According to r2SCAN, tetragonal LaRhIrSnP (P4/nmm) has a bare plasma frequency ω<sub>pl</sub> of 3.53 eV, a root-mean-square Fermi velocity of 4.87 ×10⁵ m/s, a λ × ρ<sub>0</sub> of 20.3 ×10⁻¹⁶ Ω m², a smallest principal plasma frequency of 2.27 eV, a maximum Drude plasma frequency of 4.01 eV and a ρ<sub>0λ</sub> along the best axis of 16.0 ×10⁻¹⁶ Ω m².
According to r2SCAN, triclinic Ge<sub>12</sub>Si<sub>17</sub>P<sub>3</sub> (P1) has a bare plasma frequency ω<sub>pl</sub> of 1.71 eV, a root-mean-square Fermi velocity of 3.48 ×10⁵ m/s, a λ × ρ<sub>0</sub> of 64.3 ×10⁻¹⁶ Ω m², a smallest principal plasma frequency of 1.44 eV, a maximum Drude plasma frequency of 2.06 eV and a ρ<sub>0λ</sub> along the best axis of 49.3 ×10⁻¹⁶ Ω m².
At the r2SCAN level, orthorhombic V<sub>6</sub>Mo<sub>5</sub>Pd (Immm) shows a bare plasma frequency ω<sub>pl</sub> of 4.36 eV, a root-mean-square Fermi velocity of 4.57 ×10⁵ m/s, a λ × ρ<sub>0</sub> of 12.7 ×10⁻¹⁶ Ω m², a smallest principal plasma frequency of 4.08 eV, a maximum Drude plasma frequency of 4.79 eV and a ρ<sub>0λ</sub> along the best axis of 11.0 ×10⁻¹⁶ Ω m².
According to r2SCAN, orthorhombic YRh<sub>4</sub>Ge<sub>2</sub> (Pnma) has a bare plasma frequency ω<sub>pl</sub> of 2.07 eV, a root-mean-square Fermi velocity of 2.64 ×10⁵ m/s, a λ × ρ<sub>0</sub> of 32.5 ×10⁻¹⁶ Ω m², a smallest principal plasma frequency of 1.57 eV, a maximum Drude plasma frequency of 2.75 eV and a ρ<sub>0λ</sub> along the best axis of 18.7 ×10⁻¹⁶ Ω m².
At the r2SCAN level, trigonal Cr<sub>2</sub>Se<sub>3</sub> (P-31c) shows a bare plasma frequency ω<sub>pl</sub> of 0.64 eV, a root-mean-square Fermi velocity of 2.97 ×10⁵ m/s, a λ × ρ<sub>0</sub> of 388 ×10⁻¹⁶ Ω m², a smallest principal plasma frequency of 0.42 eV, a maximum Drude plasma frequency of 0.94 eV and a ρ<sub>0λ</sub> along the best axis of 192 ×10⁻¹⁶ Ω m².
According to r2SCAN, tetragonal ScHfRhZn (P4mm) has a bare plasma frequency ω<sub>pl</sub> of 4.41 eV, a root-mean-square Fermi velocity of 4.18 ×10⁵ m/s, a λ × ρ<sub>0</sub> of 11.9 ×10⁻¹⁶ Ω m², a smallest principal plasma frequency of 3.88 eV, a maximum Drude plasma frequency of 4.65 eV and a ρ<sub>0λ</sub> along the best axis of 10.6 ×10⁻¹⁶ Ω m².
At the r2SCAN level, tetragonal Au<sub>2</sub>InTe (P4/mmm) shows a bare plasma frequency ω<sub>pl</sub> of 7.92 eV, a root-mean-square Fermi velocity of 12.5 ×10⁵ m/s, a λ × ρ<sub>0</sub> of 10.3 ×10⁻¹⁶ Ω m², a smallest principal plasma frequency of 7.48 eV, a maximum Drude plasma frequency of 8.12 eV and a ρ<sub>0λ</sub> along the best axis of 9.64 ×10⁻¹⁶ Ω m².
According to r2SCAN, hexagonal YPd<sub>3</sub>Ge<sub>2</sub> (P6<sub>3</sub>/mmc) has a bare plasma frequency ω<sub>pl</sub> of 5.24 eV, a root-mean-square Fermi velocity of 6.67 ×10⁵ m/s, a λ × ρ<sub>0</sub> of 12.9 ×10⁻¹⁶ Ω m², a smallest principal plasma frequency of 2.89 eV, a maximum Drude plasma frequency of 6.08 eV and a ρ<sub>0λ</sub> along the best axis of 9.91 ×10⁻¹⁶ Ω m².
According to r2SCAN, orthorhombic Sc<sub>2</sub>InIrO<sub>8</sub> (Cmmm) has a bare plasma frequency ω<sub>pl</sub> of 0.85 eV, a root-mean-square Fermi velocity of 1.57 ×10⁵ m/s, a λ × ρ<sub>0</sub> of 111 ×10⁻¹⁶ Ω m², a smallest principal plasma frequency of 0.57 eV, a maximum Drude plasma frequency of 0.99 eV and a ρ<sub>0λ</sub> along the best axis of 88.3 ×10⁻¹⁶ Ω m².
At the r2SCAN level, PrRuSi2 (P21/m) shows a bare plasma frequency ω<sub>pl</sub> of 3.62 eV, a root-mean-square Fermi velocity of 4.78 ×10⁵ m/s, a λ × ρ<sub>0</sub> of 20.7 ×10⁻¹⁶ Ω m², a smallest principal plasma frequency of 2.93 eV, a maximum Drude plasma frequency of 4.01 eV and a ρ<sub>0λ</sub> along the best axis of 16.6 ×10⁻¹⁶ Ω m².
At the r2SCAN level, tetragonal MgGa<sub>3</sub> (I4/mmm) shows a bare plasma frequency ω<sub>pl</sub> of 9.67 eV, a root-mean-square Fermi velocity of 14.1 ×10⁵ m/s, a λ × ρ<sub>0</sub> of 7.73 ×10⁻¹⁶ Ω m², a smallest principal plasma frequency of 9.64 eV, a maximum Drude plasma frequency of 9.72 eV and a ρ<sub>0λ</sub> along the best axis of 7.60 ×10⁻¹⁶ Ω m².
According to r2SCAN, Mg2PdSn2 (I41/amd) has a bare plasma frequency ω<sub>pl</sub> of 3.09 eV, a root-mean-square Fermi velocity of 6.19 ×10⁵ m/s, a λ × ρ<sub>0</sub> of 35.4 ×10⁻¹⁶ Ω m², a smallest principal plasma frequency of 2.55 eV, a maximum Drude plasma frequency of 3.32 eV and a ρ<sub>0λ</sub> along the best axis of 30.9 ×10⁻¹⁶ Ω m².
At the r2SCAN level, orthorhombic YZrAu<sub>6</sub> (Pmm2) shows a bare plasma frequency ω<sub>pl</sub> of 4.01 eV, a root-mean-square Fermi velocity of 5.38 ×10⁵ m/s, a λ × ρ<sub>0</sub> of 18.1 ×10⁻¹⁶ Ω m², a smallest principal plasma frequency of 3.56 eV, a maximum Drude plasma frequency of 4.60 eV and a ρ<sub>0λ</sub> along the best axis of 14.2 ×10⁻¹⁶ Ω m².
At the r2SCAN level, tetragonal LaRu<sub>2</sub>Ga<sub>2</sub>C (P4/mmm) shows a bare plasma frequency ω<sub>pl</sub> of 3.80 eV, a root-mean-square Fermi velocity of 3.75 ×10⁵ m/s, a λ × ρ<sub>0</sub> of 13.9 ×10⁻¹⁶ Ω m², a smallest principal plasma frequency of 3.70 eV, a maximum Drude plasma frequency of 3.98 eV and a ρ<sub>0λ</sub> along the best axis of 13.7 ×10⁻¹⁶ Ω m².
According to r2SCAN, orthorhombic Sr<sub>3</sub>Pt<sub>2</sub>Ga<sub>9</sub> (Immm) has a bare plasma frequency ω<sub>pl</sub> of 3.55 eV, a root-mean-square Fermi velocity of 5.33 ×10⁵ m/s, a λ × ρ<sub>0</sub> of 22.2 ×10⁻¹⁶ Ω m², a smallest principal plasma frequency of 2.36 eV, a maximum Drude plasma frequency of 4.30 eV and a ρ<sub>0λ</sub> along the best axis of 15.7 ×10⁻¹⁶ Ω m².
At the r2SCAN level, orthorhombic YAg<sub>6</sub>Al<sub>6</sub> (Immm) shows a bare plasma frequency ω<sub>pl</sub> of 5.10 eV, a root-mean-square Fermi velocity of 8.75 ×10⁵ m/s, a λ × ρ<sub>0</sub> of 17.0 ×10⁻¹⁶ Ω m², a smallest principal plasma frequency of 4.62 eV, a maximum Drude plasma frequency of 5.91 eV and a ρ<sub>0λ</sub> along the best axis of 13.1 ×10⁻¹⁶ Ω m².
According to r2SCAN, tetragonal Ba<sub>2</sub>Pd<sub>4</sub>Ge<sub>3</sub>Bi (P-4m2) has a bare plasma frequency ω<sub>pl</sub> of 3.92 eV, a root-mean-square Fermi velocity of 4.95 ×10⁵ m/s, a λ × ρ<sub>0</sub> of 18.5 ×10⁻¹⁶ Ω m², a smallest principal plasma frequency of 2.49 eV, a maximum Drude plasma frequency of 4.46 eV and a ρ<sub>0λ</sub> along the best axis of 14.3 ×10⁻¹⁶ Ω m².
At the r2SCAN level, monoclinic Ti<sub>3</sub>Ta<sub>2</sub>NbC<sub>6</sub> (C2/m) shows a bare plasma frequency ω<sub>pl</sub> of 5.81 eV, a root-mean-square Fermi velocity of 6.98 ×10⁵ m/s, a λ × ρ<sub>0</sub> of 10.6 ×10⁻¹⁶ Ω m², a smallest principal plasma frequency of 5.54 eV, a maximum Drude plasma frequency of 6.03 eV and a ρ<sub>0λ</sub> along the best axis of 9.90 ×10⁻¹⁶ Ω m².
According to r2SCAN, tetragonal Zr<sub>3</sub>Ru<sub>2</sub>Ag (P4/mmm) has a bare plasma frequency ω<sub>pl</sub> of 3.96 eV, a root-mean-square Fermi velocity of 4.46 ×10⁵ m/s, a λ × ρ<sub>0</sub> of 15.4 ×10⁻¹⁶ Ω m², a smallest principal plasma frequency of 2.70 eV, a maximum Drude plasma frequency of 4.46 eV and a ρ<sub>0λ</sub> along the best axis of 12.1 ×10⁻¹⁶ Ω m².
At the r2SCAN level, tetragonal BaZn<sub>11</sub> (I4<sub>1</sub>/amd) shows a bare plasma frequency ω<sub>pl</sub> of 3.93 eV, a root-mean-square Fermi velocity of 7.35 ×10⁵ m/s, a λ × ρ<sub>0</sub> of 25.4 ×10⁻¹⁶ Ω m², a smallest principal plasma frequency of 3.61 eV, a maximum Drude plasma frequency of 4.08 eV and a ρ<sub>0λ</sub> along the best axis of 23.6 ×10⁻¹⁶ Ω m².
At the r2SCAN level, tetragonal CrMn<sub>2</sub>Ir (P4/mmm) shows a bare plasma frequency ω<sub>pl</sub> of 4.11 eV, a root-mean-square Fermi velocity of 5.43 ×10⁵ m/s, a λ × ρ<sub>0</sub> of 16.5 ×10⁻¹⁶ Ω m², a smallest principal plasma frequency of 3.57 eV, a maximum Drude plasma frequency of 5.01 eV and a ρ<sub>0λ</sub> along the best axis of 10.8 ×10⁻¹⁶ Ω m².
At the r2SCAN level, triclinic Ag<sub>2</sub>Au<sub>3</sub>Sn<sub>2</sub> (P-1) shows a bare plasma frequency ω<sub>pl</sub> of 5.87 eV, a root-mean-square Fermi velocity of 9.52 ×10⁵ m/s, a λ × ρ<sub>0</sub> of 14.3 ×10⁻¹⁶ Ω m², a smallest principal plasma frequency of 5.44 eV, a maximum Drude plasma frequency of 6.36 eV and a ρ<sub>0λ</sub> along the best axis of 12.2 ×10⁻¹⁶ Ω m².
According to r2SCAN, Y2Pd2Pt4Si (I4/mmm) has a bare plasma frequency ω<sub>pl</sub> of 3.85 eV, a root-mean-square Fermi velocity of 4.88 ×10⁵ m/s, a λ × ρ<sub>0</sub> of 17.8 ×10⁻¹⁶ Ω m², a smallest principal plasma frequency of 3.49 eV, a maximum Drude plasma frequency of 4.02 eV and a ρ<sub>0λ</sub> along the best axis of 16.9 ×10⁻¹⁶ Ω m².
According to r2SCAN, Fe3AuO (Cmcm) has a bare plasma frequency ω<sub>pl</sub> of 4.05 eV, a root-mean-square Fermi velocity of 4.74 ×10⁵ m/s, a λ × ρ<sub>0</sub> of 17.5 ×10⁻¹⁶ Ω m², a smallest principal plasma frequency of 3.03 eV, a maximum Drude plasma frequency of 4.97 eV and a ρ<sub>0λ</sub> along the best axis of 13.6 ×10⁻¹⁶ Ω m².